Computed values

polar orthorhombic (Pca21) HfO2, (111) film at +2% biaxial strain, uniform polarization reversal through the tetragonal structure by DFT (LDA) (remark: not checked against measurements; the tetragonal structure is no minimum here, so the path may pass by others) → ferroelectric switching barrier 64.2 meV per formula unit, ferroelectric polarization Ps along c, half of the total reversal 2P_s 52.0 μC/cm2
amorphous oxide of In and Zn in the atomic ratio 1:3, O atom (bonded to 2 In and 2 Zn; 2.89 Å from the defect) at an O vacancy (charge 0; the missing O was bonded to 2 In and 2 Zn; nearest metals Zn at 1.6 Å, Zn at 1.8 Å, In at 1.9 Å, In at 2.8 Å and Zn at 2.9 Å) by DFT-r2SCAN (remark: not checked against measurements; a learned potential made the glass; with the core hole its sign may differ) → initial-state contribution to the O 1s binding energy shift from the average over O atoms in the defect-free film 0.01 eV, initial-state ΔBE(O 1s) vs. the same atom without the defect 0.03 eV
4H-SiC, Fe at the Si position, 4H polytype, hexagonal (h) Si site, charge -1, 5 unpaired electrons, no free-carrier scattering, 1e20 defects/cm³ by HSE06 (partly with r2SCAN force constants) + T-matrix and Boltzmann transport (remark: the same calculation in r2SCAN missed its lab check on dopants that give free carriers; the defect's scattering is probably a little low; leaves out scattering by the defect's spin or reorientation) → average rate of phonon scattering by defects at 2 THz from bond-stiffness changes alone 0.068 ns⁻¹, average rate of phonon scattering by defects at 3 THz from bond-stiffness changes alone 0.34 ns⁻¹, average rate of phonon scattering by defects at 4 THz from bond-stiffness changes alone 1.1 ns⁻¹, average rate of phonon scattering by defects at 6 THz from bond-stiffness changes alone 8.3 ns⁻¹, average rate of phonon scattering by defects at 8 THz from bond-stiffness changes alone 61 ns⁻¹, average rate of phonon scattering by defects at 12 THz from bond-stiffness changes alone 50 ns⁻¹
amorphous InGaZnO_x (In/Ga/Zn molar ratio 3/1/2), O atom (bonded to 3 In and 1 Zn; 3.45 Å from the defect) at interstitial H (charge +1; as a hydroxyl; nearest metals Zn at 2.4 Å, In at 2.5 Å, Ga at 2.6 Å, Ga at 2.9 Å and In at 2.9 Å) by DFT-r2SCAN (remark: such values missed their lab check; a learned potential made the glass; includes a lasting rearrangement of the glass) → electric quadrupole coupling constant C_Q of the O-17 nucleus -2.54 MHz, asymmetry ηQ of the quadrupole coupling tensor 0.61